Simulation summary

* magnesium metasilicate ilmenite: AFQMC on cohesion (against r2SCAN) auxiliary-field quantum Monte Carlo correction to the cohesive energy 0.00 eV/atom
* LiAgF4 (space group C2/m, #12): AFQMC on cohesion (against r2SCAN) auxiliary-field quantum Monte Carlo correction to the cohesive energy -0.17 eV/atom
* antifluorite dipotassium monoxide: AFQMC on cohesion (against r2SCAN+rVV10) auxiliary-field quantum Monte Carlo correction to the cohesive energy -0.12 eV/atom
* barium copper sulfide fluoride (BaCuSF) (space group P4/nmm, #129): AFQMC on cohesion (against r2SCAN) auxiliary-field quantum Monte Carlo correction to the cohesive energy -0.11 eV/atom